First-principles data

Crystal & Symmetry & Method & Remark & E_f [eV/atom] \\
\hline
Sc-Ag-Li-Al compound Sc4Ag2LiAl & R-3m, #166 & MS-PBEl & doubtful: it includes the strain energy of another functional's geometry & -0.26 \\
gold zirconium phosphide (AuZrP2) & P4/nmm, #129 & MS-B86bl & - & -0.58 \\
Al7 P5 Sb2 & R3m, #160 & DFT-PBEsol & - & -0.37 \\
Ta-Cd compound Ta2Cd & I4/mmm, #139 & PET-OMat-S (machine-learned potential) & - & 0.33 \\
indium antimonide (In2Sb7) & P-31m, #162 & DFT-PBEsol & - & 0.18 \\
Ge4 Li2 O9 & Pca21, #29 & vdW-DF-cx & doubtful: it includes the strain energy of another functional's geometry & -1.81 \\
vanadium nitride (V4N) & Pm-3m, #221 & DFT-r2SCAN & - & -0.53 \\
TiZr3S4Se4 & P3m1 & DFT (LDA) & doubtful: it includes the strain energy of another functional's geometry & -1.45 \\